[r2SCAN+rVV10 with HSE06 band edges] SnS2(0001)/rhombohedral MoS2(0001): VBM of the film relative to the substrate = -1.62 eV, CBM of the film relative to the substrate = -0.75 eV
[r²SCAN] film of Ca5Si3 on Si(110), with Er segregated at the interface: γ_int = 0.17 J m-2
[r2SCAN+rVV10 with HSE06 band edges] P63/mmc Ti2GaC(0001) on Pca21 ZrO2(100) (remark: this method failed a lab check: a barrier's change between two metals on one substrate): barrier height ΦBn = 0.81 eV, barrier height ΦBp = 4.69 eV
[r2SCAN+rVV10] CaSe(100)/SrP(10-10) stack: ideal work of separation (W_sep) = 0.85 J m-2, shortest nearest-neighbour distance across the interface = 2.85 Å, dipole potential step across the interface = 0.18 eV
[HSE06 + spin-orbit coupling] Al0.4375Ga0.5625P–In0.1875Al0.8125P heterointerface on a (001) Al0.4375Ga0.5625P substrate: CBM of the second layer relative to the first layer = -0.276 eV, VBM of the first layer relative to the second layer = 0.134 eV, computed energy gap of the first layer = 2.235 eV, computed energy gap of the second layer = 2.093 eV
[r²SCAN] LaZn5 on SiGe(110): γ_int = 0.49 J m-2
[r2SCAN+rVV10] Ge(100)/AgLaOS(001) stack: shortest nearest-neighbour distance across the interface = 2.55 Å, dipole potential step across the interface = 1.11 eV
[r2SCAN+rVV10 with HSE06 band edges] AgInS2(110)/AgAlSe2(110), lattice match 2 (remark: not checked against measurements): VBM of the film relative to the substrate = -0.05 eV, CBM of the film relative to the substrate = -0.91 eV
[HSE06 + spin-orbit coupling] Al0.8125Ga0.1875P/Al0.625Ga0.375As0.0625P0.9375 on GaP(110): CBM of the second layer relative to the first layer = 0.107 eV, VBM of the first layer relative to the second layer = -0.179 eV, computed energy gap of the first layer = 2.195 eV, computed energy gap of the second layer = 2.123 eV
[r2SCAN+rVV10 with HSE06 band edges] bilayer with WSSe on top of WS2 (remark: this method failed a lab check: barrier for holes): VBM of the bottom layer relative to the top layer = -0.607 eV
[r2SCAN+rVV10 with HSE06 band edges] Ni2Si(100) on monoclinic HfZrO4(001) [ferroelectric hafnia (100)] (remark: this method failed a lab check: a barrier's change between two metals on one substrate): barrier height ΦBn = 1.90 eV, barrier height ΦBp = 3.82 eV
[r2SCAN with hybrid band edges] La0.9Zr0.1O1.13N0.28/GaN gate stack (remark: a learned potential made the glass): VBM of the semiconductor relative to the insulator = -0.65 eV
[a dielectric-dependent hybrid + spin-orbit coupling] β-Al1.25Ga0.75O3–β-Al0.5Ga1.5O3 heterointerface on a (001) β-Al0.5Ga1.5O3 substrate: CBM of the second layer relative to the first layer = -0.762 eV, computed energy gap of the first layer = 6.495 eV, computed energy gap of the second layer = 5.547 eV
[r2SCAN+rVV10 with HSE06 band edges] W(110) on B2O3(01−11) (trigonal boria structure): barrier height ΦBn = 3.25 eV
[r2SCAN+rVV10 with HSE06 band edges] TmAu(100) on BP(110) (remark: this method failed a lab check: a barrier's change between two metals on one substrate; 4f levels left out): barrier height ΦBn = 1.31 eV, barrier height ΦBp = 0.64 eV
[r2SCAN+rVV10 with HSE06 band edges] P63mc InN(10-10) on F-43m BAs(111)B: VBM of the film relative to the substrate = -1.36 eV, CBM of the film relative to the substrate = -2.43 eV
[r2SCAN+rVV10 with HSE06 band edges] P42/mnm SnO2(100) on P-3m1 La2O2S(01-11): VBM of the film relative to the substrate = -2.30 eV, CBM of the film relative to the substrate = -3.53 eV
[r²SCAN] NiSi2(111) contact to Si(111) in the type-B epitaxial orientation, with selenium substituted for silicon at the interface, 1.95×10¹⁴ per cm² (remark: an idealized interface; this method failed its lab check): energy difference ΔE for Si-site substitution in bulk-like Si, measured from the main interface site = 1.01 eV, energy for Si-site substitution in the sixth atomic plane of Si with respect to the main interfacial site = 0.93 eV, E(Si site, 3rd atomic layer of Si) − E(main interface site) = 0.61 eV, E(Si site, 2nd atomic layer of Si) − E(main interface site) = 0.58 eV, substitutional impurity energy in the first atomic plane of silicon, referenced to the principal interfacial site = 0.39 eV, energy with respect to the main interfacial site when replacing silicon in the first atomic layer of NiSi2 = 0.00 eV
[r²SCAN] film of Ir on ZnS(001): γ_int = 2.02 J m-2
[r2SCAN+rVV10 with HSE06 band edges] F-43m BN(110) on Cc Cu2GeS3(010): VBM of the film relative to the substrate = -2.23 eV, CBM of the film relative to the substrate = 2.33 eV
[dielectric-dependent PBE0] amorphous Ta0.8Mg0.2O2.2 on Si (remark: a learned potential made the glass; this method failed its lab check): computed insulator band gap = 5.911 eV
[dielectric-dependent PBE0] amorphous Hf1O1.71N0.19 on monolayer MoS2 (remark: a learned potential made the glass; this method failed its lab check): computed insulator band gap = 5.295 eV
[r2SCAN+rVV10 with HSE06 band edges] Rh(001) on ZrSiO4(100) (zircon structure): barrier height ΦBn = 2.36 eV
[r2SCAN+rVV10] Gd3GaO6(110)/Au2O3(010) stack: ideal work of separation (W_sep) = 1.91 J m-2, shortest nearest-neighbour distance across the interface = 1.98 Å, dipole potential step across the interface = -1.45 eV